Computed values

MnFe3As2 (space group P4mm) | r2SCAN | density: 7.23 g/cm^3 | formation energy ΔEcp relative to the most competing phases: 36 meV atom⁻¹ | E_coh per atom: 3.98 eV atom⁻¹ | Fermi-level density of states: 0.48 per eV per atom
silver antimony telluride (space group R-3m) | PBE | density: 7.02 g/cm^3 | formation energy ΔEcp relative to the most competing phases: 12 meV atom⁻¹ | E_coh per atom: 2.60 eV atom⁻¹ | Fermi-level density of states: 0.27 per eV per atom; vs experimental value: AgSbTe2 (Fm-3m): density 7.12 g/cm³ (X-ray density)